{"compound": "a free-standing (110) film of 13 cation layers cut from anatase (I41/amd) TiO2", "system": "bare", "method": "one-shot HSE06 on r2SCAN+rVV10 orbitals and geometries", "remark": "not checked against measurements", "surface energy (mean of both faces) [J/m2]": 1.23}
{"compound": "unsupported 5-cation-layer Hf0.5Zr0.5O2 (-111) slab cleaved from the monoclinic P21/c phase", "system": "alternating planes of hafnium and zirconium, uptake of 1 HF per 44 Å² cell on each face", "method": "PBEsol on r2SCAN+rVV10 geometries", "remark": "not checked against measurements", "surface energy (mean of both faces, relative to the crystal and free HF at 0 K) [J/m2]": 0.45, "total energy referenced to the bulk monoclinic (P21/c) crystal and isolated HF molecules at T = 0 K [meV per cation]": 124.7, "integral adsorption energy per HF, starting from the uncovered film (negative for exothermic uptake) [eV]": -1.845}
{"compound": "a free-standing (010) film of 3 cation layers cut from monoclinic (P21/c) HfO2", "system": "bare", "method": "r2SCAN on r2SCAN+rVV10 geometries", "remark": "not checked against measurements; it may have no barrier to the lower form; only metastable", "surface energy (mean of both faces) [J/m2]": 2.29, "energy above the bulk monoclinic (P21/c) polymorph [meV per cation]": 1252.5, "absolute difference in E_vac between the top and bottom surfaces [eV]": 0.00}
{"compound": "unsupported 5-cation-layer ZrO2 (-111) slab cleaved from the monoclinic P21/c phase", "system": "1-by-2 cell, both faces clean", "method": "r2SCAN+rVV10", "remark": "not checked against measurements", "surface energy (mean of both faces) [J/m2]": 1.36, "energy above the bulk monoclinic (P21/c) polymorph [meV per cation]": 377.3, "absolute difference in E_vac between the top and bottom surfaces [eV]": 0.00}
{"compound": "Ta (tantalum)", "space_group": "Im-3m", "system": "(9 9 -2)-oriented surface, stepped surface with (110) terraces, unreconstructed", "method": "r2SCAN+rVV10 on rescaled PBEsol geometries", "remark": "not checked against measurements", "surface energy [J/m2]": 2.99}
{"compound": "unsupported 12-cation-layer slab model of the (10-10) surface of α-Al2O3 (corundum, R-3c)", "system": "indexing cell 4.8 Å × 4.8 Å × 13.0 Å, HCl uptake of 3 per 62 Å² per side", "method": "LDA on r2SCAN+rVV10 geometries", "remark": "not checked against measurements", "surface energy (mean of both faces, relative to the crystal and free HCl at 0 K) [J/m2]": 0.74, "energy relative to bulk corundum (α phase, R-3c) and isolated HCl at 0 K [meV per cation]": 119.2, "integral adsorption energy per HCl, starting from the uncovered film (negative for exothermic uptake) [eV]": -2.374}
{"compound": "(11-20) slab in vacuum with 10 cation layers cleaved from bulk wurtzite AlN (space group P6_3mc)", "system": "surface loading of 3 HF for every 27 Å² of each face", "method": "r2SCAN+rVV10", "remark": "not checked against measurements", "surface energy (mean of both faces, relative to the crystal and free HF at 0 K) [J/m2]": -1.94, "energy relative to bulk wurtzite (P63mc) and isolated HF at 0 K [meV per cation]": -322.4, "integral adsorption energy per HF, starting from the uncovered film (negative for exothermic uptake) [eV]": -2.598}